First-principles data

We ran DFT-r2SCAN on AlRh (#12) and found that its mean radius of the first coordination shell around the rhodium site is 2.661 Å.